First-principles data

monoclinic Ca6Bi3P in No. 14
functional: r²SCAN+rVV10
electron effective mass along b: 0.17 m₀
electron mass 20° off the c-axis: 0.19 m₀
electron effective mass at 20° from the normal to the bc plane: 0.21 m₀

C12H14O2 in P-1
functional: r²SCAN+rVV10
effective electron mass at 19° to the [110] direction: 1.5 m₀
effective electron mass at 2° to the [1−10] direction: 11 m₀

triclinic CaMg3Si3O10 in No. 2
functional: r2SCAN meta-GGA
effective electron mass at 17° to the [1−10] direction: 0.47 m₀
me* perpendicular to that axis: 0.44 m₀

monoclinic C8H24Br2N4 in No. 14
functional: r²SCAN+rVV10
effective electron mass at 23° to the [10−1] direction: 0.67 m₀
electron effective mass along b: 1.7 m₀
effective electron mass at 4° to the [101] direction: 2.2 m₀

rhombohedral RbNF6 in No. 148
functional: r2SCAN meta-GGA
mn* parallel to the (001) plane: 2.0 m₀
electron effective mass along [001]: 2.5 m₀

monoclinic K3DyY2O6 in No. 12
functional: r2SCAN meta-GGA
electron effective mass me* at 2° from the (001) normal: 0.68 m₀
me* perpendicular to that axis: 0.69 m₀

tetragonal KLi2PS4 in No. 121
functional: r2SCAN meta-GGA
mn* parallel to the (001) plane: 0.70 m₀
electron effective mass along [001]: 0.53 m₀

monoclinic Cs2Np2VSe6 in No. 12
functional: r²SCAN+rVV10
electron effective mass along b: 6.5 m₀
electron effective mass me* along the a direction: 7.0 m₀

monoclinic K2CeMgSe4 in No. 10
functional: r²SCAN+rVV10
electron effective mass along b: 15 m₀

monoclinic GaIrSe3 in No. 11
functional: r²SCAN+rVV10
electron effective mass along b: 0.58 m₀
electron effective mass at 2° from the a axis: 1.4 m₀
electron effective mass me* at 2° from the (001) normal: 3.5 m₀

monoclinic Nb3O7F in No. 8
functional: r2SCAN meta-GGA
electron effective mass me* at 4° from the (001) normal: 0.52 m₀
electron effective mass at 4° from the a axis: 1.6 m₀
electron effective mass along b: 3.6 m₀

triclinic C32H30S2 in No. 2
functional: r²SCAN+rVV10
effective electron mass at 18° to the [1−10] direction: 1.6 m₀
effective electron mass at 18° to the [110] direction: 9.2 m₀

orthorhombic Ca2ScGaS5 in No. 36
functional: r2SCAN meta-GGA
electron effective mass me* along the a direction: 0.36 m₀
electron effective mass along [001]: 0.68 m₀
electron effective mass along b: 2.5 m₀

tetragonal CsAuBr2F in No. 139
functional: r²SCAN+rVV10
mn* parallel to the (001) plane: 0.059 m₀

Mn2(AsO4)(OH) in Pnnm
functional: r²SCAN+U
electron effective mass along b: 0.44 m₀
electron effective mass along [001]: 0.46 m₀
electron effective mass me* along the a direction: 0.48 m₀

C22H30N2O12 in P-1
functional: r²SCAN+rVV10
electron effective mass at 10° from the a axis: 3.5 m₀
effective mass of electrons (11° from the normal to the a–c plane): 5.5 m₀
electron effective mass me* at 2° from the (001) normal: 29 m₀

monoclinic Ca3AlN3 in No. 14
functional: r2SCAN meta-GGA
electron mass 13° off the c-axis: 0.40 m₀
electron effective mass along b: 0.43 m₀
electron effective mass at 13° from the normal to the bc plane: 0.53 m₀

orthorhombic CuCdSnO4 in No. 74
functional: r2SCAN meta-GGA
electron effective mass along b: 0.25 m₀
electron effective mass me* along the a direction: 0.29 m₀
electron effective mass along [001]: 0.31 m₀

YScNi2Sb2 in Pm
functional: r2SCAN meta-GGA
electron effective mass along b: 0.68 m₀
electron effective mass at 2° from the a axis: 0.71 m₀
electron effective mass me* at 2° from the (001) normal: 0.76 m₀

rhombohedral TiVS3 in No. 148
functional: r2SCAN meta-GGA
mn* parallel to the (001) plane: 2.3 m₀
electron effective mass along [001]: 1.5 m₀

orthorhombic K6H4S in No. 63
functional: r²SCAN+rVV10
electron effective mass along [001]: 1.4 m₀
electron effective mass me* along the a direction: 1.4 m₀
electron effective mass along b: 1.9 m₀

KBiF6 in P42/mcm
functional: r2SCAN meta-GGA
mn* parallel to the (001) plane: 1.4 m₀
electron effective mass along [001]: 1.7 m₀

monoclinic C20H12Cl4N2 in No. 14
functional: r²SCAN+rVV10
effective mass of electrons along the ab-plane normal: 3.4 m₀
electron effective mass me* along the a direction: 5.2 m₀
electron effective mass along b: 8.4 m₀

orthorhombic KEuBr3 in No. 63
functional: r²SCAN+rVV10
electron effective mass me* along the a direction: 0.37 m₀
electron effective mass along b: 1.0 m₀
electron effective mass along [001]: 1.9 m₀